DFT results

With r²SCAN+rVV10, we obtain for a perovskite BaTiO$_{3}$ supercell of 8 formula units with 1 Ti replaced by Sc and 1 H added interstitially (space group P1, fully optimized lattice, most stable atomic arrangement found) (remark: not checked against measurements) an average Ba–ligand bond length of 2.849 angstrom, a shortest Ba–X bond (X = any bonded atom) of 2.712 angstrom, an effective coordination number (ECoN) of Ba of 11.8, a maximum barium offset with respect to its site in the ideal structure of 0.19 angstrom, an average Ti–ligand bond length of 1.939 angstrom and a shortest Ti–X bond (X = any bonded atom) of 1.824 angstrom.
With r²SCAN+rVV10, we obtain for perovskite BaZrO3 with 2 In for Zr and 1 O vacancy in 8 formula units (lowest arrangement found, stress-free, space group Pmm2) (remark: not checked against measurements; its symmetry isn't settled) an average Ba–ligand bond length of 2.952 angstrom, a shortest Ba–X bond (X = any bonded atom) of 2.824 angstrom, an effective coordination number (ECoN) of Ba of 11.3, a maximum barium offset with respect to its site in the ideal structure of 0.07 angstrom, an average Zr–ligand bond length of 2.096 angstrom and a shortest Zr–X bond (X = any bonded atom) of 2.074 angstrom.
Calculations on perovskite BaZrO$_{3}$ with 1 substitutional W_Zr and 1 V_Ba in 8 formula units (most stable of the configurations tested, unstressed R3m structure) with r²SCAN+rVV10 (remark: not checked against measurements) yield an average Ba–ligand bond length of 2.921 angstrom, a shortest Ba–X bond (X = any bonded atom) of 2.772 angstrom, an effective coordination number (ECoN) of Ba of 11.8, a maximum barium offset with respect to its site in the ideal structure of 0.10 angstrom, an average Zr–ligand bond length of 2.093 angstrom and a shortest Zr–X bond (X = any bonded atom) of 2.056 angstrom.